Calculated properties

Q: What does PBEsol+DMFT at 600 K with no U on the anions give for wurtzite cobalt(II) oxide?
A: The DMFT absorption onset (α = 5 μm⁻¹) in the insulating state is 3.1 eV, the DMFT-calculated linear absorption coefficient for 633 nm light is 2.3 per μm, the R(633 nm) from DMFT is 11 %, the paramagnetic band gap in the DMFT optical calculation is 1.2 eV and the α_sol (200 nm insulator film, DMFT) is 29 %.

Q: What does PBEsol+DMFT at 600 K with no U on the anions give for FeO (iron(II) oxide) (C2/c)?
A: The DMFT absorption onset (α = 5 μm⁻¹) in the insulating state is 3.3 eV, the DMFT-calculated linear absorption coefficient for 633 nm light is 0.3 per μm, the R(633 nm) from DMFT is 14 %, the paramagnetic band gap in the DMFT optical calculation is 1.2 eV and the α_sol (200 nm film, DMFT) is 10.9 %.

Q: What does PBEsol+DMFT at 600 K with no U on the anions give for FeVMoO7 (P-1)?
A: The DMFT absorption onset (α = 5 μm⁻¹) in the insulating state is 2.7 eV, the DMFT-calculated linear absorption coefficient for 633 nm light is 0.0 per μm, the R(633 nm) from DMFT is 17 %, the paramagnetic band gap in the DMFT optical calculation is 2.4 eV and the α_sol (200 nm insulator film, DMFT) is 14 %.

Q: What does r2SCAN+DMFT at 600 K with no U on the anions give for SrV2O6 (strontium metavanadate) (Pnma)?
A: The DMFT absorption onset (α = 5 μm⁻¹) in the insulating state is 3.3 eV, the α_sol (200 nm insulator film, DMFT) is 3 %, the DMFT-calculated linear absorption coefficient for 633 nm light is 0.0 per μm, the R(633 nm) from DMFT is 16 % and the paramagnetic band gap in the DMFT optical calculation is 3.3 eV.

Task: estimate the PBEsol+DMFT at 600 K with no U on the anions result for MnPdSeO6 (P-31c).
Answer: DMFT absorption onset (α = 5 μm⁻¹) in the insulating state 1.7 eV, DMFT-calculated linear absorption coefficient for 633 nm light 20.0 per μm, R(633 nm) from DMFT 33 %, paramagnetic band gap in the DMFT optical calculation 1.6 eV and α_sol (200 nm film, DMFT) 52.3 %

Task: estimate the PBEsol+DMFT at 600 K with no U on the anions result for ZnFe2(AsO4)2(OH)2 (P21/c).
Answer: DMFT absorption onset (α = 5 μm⁻¹) in the insulating state 3.7 eV, DMFT-calculated linear absorption coefficient for 633 nm light 0.0 per μm, R(633 nm) from DMFT 10 %, paramagnetic band gap in the DMFT optical calculation 2.6 eV and α_sol (200 nm insulator film, DMFT) 2 %

Task: estimate the PBEsol+DMFT at 600 K with no U on the anions result for hexagonal FeInO3 (P63/mmc).
Answer: DMFT absorption onset (α = 5 μm⁻¹) in the insulating state 2.8 eV, DMFT-calculated linear absorption coefficient for 633 nm light 0.7 per μm, R(633 nm) from DMFT 14 %, paramagnetic band gap in the DMFT optical calculation 1.1 eV and α_sol (200 nm film, DMFT) 17 %

Task: estimate the PBEsol+DMFT at 600 K with no U on the anions result for BaSrFe4O8 (P-31m).
Answer: DMFT absorption onset (α = 5 μm⁻¹) in the insulating state 3.1 eV, DMFT-calculated linear absorption coefficient for 633 nm light 0.0 per μm, R(633 nm) from DMFT 11 %, paramagnetic band gap in the DMFT optical calculation 2.4 eV and α_sol (200 nm film, DMFT) 8.8 %

Q: What does r2SCAN+DMFT at 600 K with no U on the anions give for tavorite LiCr(PO4)F?
A: The DMFT absorption onset (α = 5 μm⁻¹) in the insulating state is 5.1 eV, the α_sol (200 nm insulator film, DMFT) is 2 %, the DMFT-calculated linear absorption coefficient for 633 nm light is 0.0 per μm, the R(633 nm) from DMFT is 8 % and the paramagnetic band gap in the DMFT optical calculation is 2.2 eV.

Task: estimate the r2SCAN+DMFT at 600 K with no U on the anions result for pseudobrookite-type cobalt dititanate.
Answer: DMFT absorption onset (α = 5 μm⁻¹) in the insulating state 2.9 eV, α_sol (200 nm insulator film, DMFT) 12 %, DMFT-calculated linear absorption coefficient for 633 nm light 0.0 per μm, R(633 nm) from DMFT 17 % and paramagnetic band gap in the DMFT optical calculation 2.3 eV

Q: What does PBEsol+DMFT at 600 K with no U on the anions give for CaFeO2 (R-3m)?
A: The DMFT absorption onset (α = 5 μm⁻¹) in the insulating state is 3.3 eV, the DMFT-calculated linear absorption coefficient for 633 nm light is 0.0 per μm, the R(633 nm) from DMFT is 13 %, the paramagnetic band gap in the DMFT optical calculation is 2.1 eV and the α_sol (200 nm insulator film, DMFT) is 7 %.

Q: What does r2SCAN+DMFT at 600 K with no U on the anions give for Ga2V3O8 (C2/c)?
A: The DMFT absorption onset (α = 5 μm⁻¹) in the insulating state is 1.3 eV, the α_sol (200 nm film, DMFT) is 60.1 %, the DMFT-calculated linear absorption coefficient for 633 nm light is 5.6 per μm and the R(633 nm) from DMFT is 16 %.